- Na2LiCe3S6 (C2/m, no. 12): PBEsol formation enthalpy -1.72 eV per atom
- Sb2STeSe (P2/m, no. 10): LDA cell volume per atom 26.7 Å3/atom